Simulation summary

## Ca₂FeO₆Pt(101̄) surface (space group P2₁/c, No. 14), top layer 2 O, then O
r2SCAN meta-GGA results
specific surface energy: 1.23 J/m^2

## Al₂₂Mo₅(110) surface (space group Fdd2, No. 43), top layer a half layer of Al, then 3 Al (out of MoAl₃), MoAl (out of MoAl₃), Al, 3 Al (out of 5 Al), Al (out of MoAl) and MoAl
r2SCAN meta-GGA results
workfunction: 4.39 eV

## orthorhombic Y2TiO5 (space group Pnma), self-trapped hole
r2SCAN meta-GGA results
energy gain of the trapped state over the delocalized state: 0.65 eV
energy level above the valence band maximum: 1.84 eV
lattice deformation energy: 1.19 eV
activation energy for hopping: 0.05 eV

## AgMo6Te6 (space group C2/m), (001) surface, ending in half a plane of Ag over Te
r2SCAN+rVV10 results
mean of the two principal surface stresses (tension positive): -0.1 N/m

## K₂Ni(SO₄)₂·6H₂O(001) surface (space group P2₁/c, No. 14), top layer H, then a half layer of H, OH, 2 O, KH and SO₂H
r2SCAN+U results
specific surface energy: 0.38 J/m^2

## Co4Pt (space group I4/m), (101) surface, ending in Co over Co and Pt
r2SCAN meta-GGA results
magnetic moment within the atomic spheres of the uppermost Co atoms: 2.16 Bohr magnetons
magnetic moment within the atomic spheres of the uppermost Pt atoms: 0.38 Bohr magnetons

## Ba₅FSb₃ (space group I4/mcm, No. 140), diffusion of interstitial F, ion charge: -1, path: the easiest
HSE06 on a learned potential's paths results
migration energy barrier: 0.60 eV

## AuGaS₂ (space group Cc, No. 9), Si on the Ga site (Si_Ga)
r2SCAN with HSE06 band edges results
(-1/-2) charge transition level above the VBM: 2.12 eV
(-1/-2) charge transition level below the CBM: 0.03 eV